First-principles data

Ti$_2$Mo$_8$AlNi (space group P$\bar{1}$, triclinic), at 3 GPa
functional: r²SCAN
average DOS within approximately ±0.4 eV of the Fermi level: 0.909 states/eV per atom

NaHg$_2$GaO$_4$ (space group I$\bar{4}$2m, tetragonal)
functional: MACE-MPA-0 (machine-learned potential)
lowest zone-centre optic mode frequency (negative when imaginary): 33.95 cm⁻¹

Pr$_2$O$_2$Se (space group P$\bar{3}$m1, trigonal)
functional: GGA-PBEsol
average DOS within approximately ±0.2 eV of the Fermi level: 2.587 states/eV per atom
spin polarisation of the electronic states near the Fermi level: 100 %
highest spin moment of any atom: 1.855 μB

LaAg$_2$InO$_2$Se$_2$ (space group P4mm, tetragonal)
functional: r²SCAN
V/N: 19.0 A^3/atom